formula & space group & system & expt. & theory & result \\
\hline
Hf5ZrN6 & P-6m2, No. 187 & -3% equibiaxial strain in (0001) & - & rev-vdW-DF2 & theoretical band gap Eg 0.00 eV \\
tungsten phosphide (WP) & P6_3mc, No. 186 & - & WP (MnP type, Pnma): density = 12.06 g/cm³ (direct density measurement) & DFT (PBE) & crystal density 10.87 g/cc; mean nearest-neighbour distance 2.401 Å; lattice parameter along the a axis 3.047 Å; cell parameter along the c axis 8.166 Å; mean P-site bond distance (CN = 4) 2.413 Å \\
Cu2InAlO4 & P2/m & - & - & SevenNet-0+D3(BJ) (machine-learned potential) & atomic volume 11.9 Å3/atom \\
NbW2Ge3Si3 & I4mm, No. 107 & - & - & DFT (r2SCAN) & crystal density 9.640 g/cc; mean nearest-neighbour distance 2.652 Å; lattice parameter along the a axis 3.285 Å; cell parameter along the c axis 24.35 Å; mean Nb-site bond distance (CN = 10) 2.709 Å \\
InAlPAs & Pmm2, No. 25 & - & - & DFT (PBEsol) & lattice parameter along the a axis 4.065 Å; unit-cell edge length b 4.091 Å; cell parameter along the c axis 5.770 Å; crystal density 4.287 g/cc; mean nearest-neighbour distance 2.450 Å \\
AuCo2Sn & P-6m2, No. 187 & - & - & DFT (PBEsol) & E_f 0.28 eV per atom \\
W2Mo2Se7Te & P3m1, No. 156 & - & - & GFN1-xTB (tight binding) & harmonic mean of the directional hole effective masses 0.759 mₑ; G_Hill 36.78 GPa; VRH-averaged elastic modulus E 89.80 GPa; elastic constant C11 159.8 GPa; elastic constant C12 17.02 GPa \\
WSSe & P-6m2, No. 187 & -2% equibiaxial strain in (0001) & - & SCAN & harmonic mean of the directional hole effective masses 0.619 mₑ \\